First-principles data

[r²SCAN] CaPt2Zn in R-3m: enthalpy of formation = -0.9 eV/atom
[r2SCAN+U] Ba2CaFeO6 in Fm-3m: enthalpy of formation = -2.4 eV/atom
[r²SCAN] Cu5Ge2 in R3m: enthalpy of formation = 0.1 eV/atom
[r2SCAN+rVV10] Br4CuI2 in P1: enthalpy of formation = -0.1 eV/atom
[r2SCAN+rVV10] Na2PbS4Sn in Pmn2_1: enthalpy of formation = -0.9 eV/atom
[r2SCAN+U] Cl3Np in P6_3/m: enthalpy of formation = -2.5 eV/atom [experiment: formation enthalpy -904 kJ/mol (hexagonal, 298 K)]
[r²SCAN] EuI2·2H2O in C2/c: enthalpy of formation = -1.3 eV/atom
[r²SCAN] Tl2Ba4O6(CO3) in Cm: enthalpy of formation = -2.1 eV/atom
[r²SCAN] N6Rb2Re2Th in C2/m: enthalpy of formation = -0.7 eV/atom
[r²SCAN] PSc6Se5 in C2/m: enthalpy of formation = -1.9 eV/atom
[r²SCAN] Ag2GeSr2 in C2/c: enthalpy of formation = -0.4 eV/atom
[r2SCAN+rVV10] I4PbSr in P2/m: enthalpy of formation = -1.3 eV/atom
[r²SCAN] ZrGe in Cmcm: enthalpy of formation = -0.9 eV/atom
[r²SCAN] Al2CuMgPd2Y3 in Amm2: enthalpy of formation = -0.7 eV/atom
[r²SCAN] As4SiZn3 in Pmn2_1: enthalpy of formation = -0.1 eV/atom
[r²SCAN] B4HfV in P6/mmm: enthalpy of formation = -0.9 eV/atom